reaction cyclo[C(CH)CCHCHCH]* → cyclo[CCCHCHCH]* + CH* on Si-terminated ZrSi2(021) (axes c < a < b); rev-vdW-DF2 (remark: a much lower path may exist); breaking C–C bond length in the transition state 2.01 angstrom; magnitude of the imaginary vibrational wavenumber at the saddle point, slab kept rigid 279 1/cm; Bader charge on the adsorbate in the transition state (net) -2.64 e; ΔZPE‡ (forward) -0.11 eV
non-crystalline In-Zn oxide of metal composition In:Zn = 2:1, O atom (neighbours Zn at 2.06 Å (which has 4 O), In at 2.14 Å (6 O), In at 2.28 Å (6 O), In at 2.28 Å (6 O); 2.49 Å from the defect) at interstitial H (charge -1; as H on metal; nearest metals Zn at 1.7 Å, In at 1.9 Å, In at 2.7 Å, In at 3.1 Å and In at 3.2 Å); HSE06 ΔSCF on r2SCAN geometries (remark: not checked against measurements; a learned potential made the glass; usually not the lowest form at this charge; without the cell's charged background, about 0.2 eV higher per unit of positive charge); O 1s core-level binding energy shift relative to the O average in the defect-free film -0.74 eV
Si0.5Ge0.5(100)-(2×1):H surface (initially one H per dimer atom) with HF added at a coverage of 4.9 nm⁻², recoil ejection of SiF3 from the surface, kick along the outward normal to the group SiF3 as a whole, which has 1 Si-Ge bond to the surface and whose Si lies 1.44 Å below the highest atom, 1.22 nm² cell at 0 K, one trajectory after a recoil of 4.797 eV, the departing fragment being the kicked atoms with any ligands that hung on them, less any that have broken away; r2SCAN molecular dynamics (remark: may be off, as the trajectory didn't conserve energy well); Δz_frag at t = 16.3 fs 0.53 angstrom; Δz_frag at t = 31.3 fs 1.00 angstrom; Δz_frag at t = 49.3 fs 1.52 angstrom; Δz_frag at t = 68.8 fs 2.02 angstrom; Δz_frag at t = 92.8 fs 2.53 angstrom; Δz_frag at t = 124.3 fs 3.02 angstrom
GaP, Te_P–Si_Ga pair, trigonal C_3v center, charge q = 0; PBEsol at r2SCAN's lattice; average distance between the defect Si and its 3 neighbouring P atoms in a supercell of 64 lattice sites sampled at a single k-point 2.311 angstrom